Computed values

Crystal; Symmetry; Case; Theory; Result
Hf2ZrVN4; #47; lattice fixed to that of Hf2ZrTiN4; MS1; "DOS near E_F (about ±0.2 eV) 0.262 states/eV per atom; spin polarisation in the vicinity of the Fermi level -5.15 %; largest local spin magnetic moment μ_spin 2.109 Bohr magnetons"
RuCoAg2Al6; #156; lattice fixed to that of RuCoCu2Al6; r2SCAN meta-GGA; "DOS near E_F (about ±0.2 eV) 0.304 states/eV per atom; Hill shear modulus 87.31 GPa; modulus of elasticity (Hill average) 226.4 GPa; elastic modulus C11 294.6 GPa; elastic modulus C12 132.7 GPa; elastic modulus C13 112.7 GPa"
Y2Co4Si3P; P4mm; +2% uniaxial strain along [110]; HSE06 hybrid DFT; "DOS near E_F (about ±0.2 eV) 0.273 states/eV per atom; spin polarisation in the vicinity of the Fermi level 20.25 %; largest local spin magnetic moment μ_spin 0.893 Bohr magnetons"
Ir3Al; #140; +2% biaxial (001) strain at constant perpendicular cell length; SG4; "DOS near E_F (about ±0.2 eV) 0.842 states/eV per atom; ΔE vs. the undeformed cell 22.54 meV per atom; average in-plane stress (tensile positive) 12.31 GPa"